Crystal & Space group & Theory & Electron effective mass m* [m_0] \\
\hline
O4 Sb1 Ta1 & I4$_{1}$/a & HLE16 & 1.13 \\